{"compound": "amorphous SiO₂ slab bearing 4.1 OH per square nanometer of surface", "system": "band of the Si-O stretch of OH bonded to Si (mixed with the motion of the slab's own bonds; the lower in wavenumber of 2 such; one mode per cell) at the reacting site before the step O-H* + (O)2Hf(C5H5)(NMe2)* → (O)3Hf(C5H5)* + HNMe2 (earlier: HfCp(NMe2)3 binds at O-H and loses NMe2 as HNMe2, then the grafted group loses NMe2 as HNMe2 to another O-H), cell area 1.5 nm²", "method": "rev-vdW-DF2", "remark": "such values missed their lab check in r2SCAN+rVV10; one small patch, and a learned potential made the glass", "harmonic frequency ω [cm-1]": 894}